Computed values

GeSb2S4 (space group R3m, No. 160), point defect I(S) (site 3 of 4), 1 out of 16 by MACE-MPA-0 (machine-learned potential) (remark: doubtful: it includes the strain energy of another functional's geometry) -> substitution energy E_sub 0.72 eV
ThRh2 (space group P63/mmc, No. 194), (10-10) surface, 4.0 Å thick film by r²SCAN -> surface energy γ 1.56 J/m²